Calculated properties

Crystal & Symmetry & Functional & N-type doping limit below the conduction-band bottom [eV] \\
\hline
tetragonal MgAu2I4 & I41/a & the study of doping limits (r2SCAN+rVV10, against HSE06's band edges) & 2.01 \\